First-principles data

DFT-r2SCAN run on Ti3Si (I4/mmm) finished: ε″ (interband, 3 eV) = 14, ε″ (interband, 5 eV) = 8.5
DFT-r2SCAN run on ordered Ba0.2Ca0.8Pd (P4/mmm, tetragonal) finished: ε″ (interband, 3 eV) = 6.1, ε″ (interband, 5 eV) = 3.9
DFT-r2SCAN run on Ba2Rh3Ir2B4 (Fmmm) finished: ε″ (interband, 0.5 eV) = 23, ε″ (interband, 0.75 eV) = 20, ε″ (interband, 1 eV) = 22, ε″ (interband, 1.25 eV) = 21, ε″ (interband, 1.5 eV) = 19, ε″ (interband, 2 eV) = 15
r2SCAN+U run on Fe2Ho2O7 (Fd-3m, cubic) finished: ε″ (interband, 0.5 eV) = 5.7, ε″ (interband, 0.75 eV) = 11, ε″ (interband, 1 eV) = 8.7, ε″ (interband, 1.25 eV) = 7.6, ε″ (interband, 1.5 eV) = 3.5, ε″ (interband, 2 eV) = 2.3
r2SCAN+rVV10 run on CaC (C2/m) finished: ε″ (interband, 3 eV) = 1.4, ε″ (interband, 5 eV) = 2.8
DFT-r2SCAN run on MgSi (Pnma, orthorhombic) finished: ε″ (interband, 3 eV) = 26, ε″ (interband, 5 eV) = 7.6
r2SCAN+rVV10 run on SbAs2P (Pm, monoclinic) finished: ε″ (interband, 3 eV) = 20, ε″ (interband, 5 eV) = 14
DFT-r2SCAN run on Zr2PdGe2 (P4/mbm) finished: ε″ (interband, 3 eV) = 15, ε″ (interband, 5 eV) = 11